Computed values

Crystal & Symmetry & Case & Theory & Remark & Computed bandgap energy [eV] \\
\hline
Sc$_{3}$Te$_{2}$Se$_{2}$ & C2/m, No. 12 & (001) surface, thickness t = 13.6 Å & r2SCAN & - & 0.0 \\
Li2RuSnO6 & Pnn2 & (100) surface, 9.8 Å film & r2SCAN & - & 0.2 \\
YFe4Sn6 & I-42m & (001) surface, 4.7 Å film & r2SCAN & - & 0.0 \\
MgCoGe & P4/nmm & (100) surface, 9.6 Å film & PBEsol & - & 0.0 \\
cation-ordered orthorhombic ZnTiN$_{2}$ & - & (010) surface, thickness t = 6.5 Å & HSE06 & - & 2.8 \\
LiPdH & P4/mmm & (110) surface, 3.9 Å film & r2SCAN & doubtful: the gap is so narrow that the bands may be crossed or inverted & 0.0 \\
Nb$_{5}$SeO & Cmmm, No. 65 & - & HSE06+D3(BJ) & doubtful: it relaxed to a cell whose proportions differ from the given one's by over 8% & 0.0 \\
ordered Ba$_{0.2}$Sr$_{0.8}$O & C2/m, No. 12 & - & HSE06 & - & 4.4 \\
TiNb4Mo5 & P4/mmm & - & r²SCAN+SOC & - & 0.0 \\
CoNi$_{2}$Cu$_{5}$ & R3m, No. 160 & - & PBEsol & - & 0.0 \\
Pt$_{5}$Ni$_{4}$ & C2/m, No. 12 & (100) surface, thickness t = 8.0 Å & PBEsol+DMFT & - & 0.0 \\
AuNiBi2 & P-3m1 & (10-10) surface, 15.0 Å film & HSEsol+SOC & - & 0.0 \\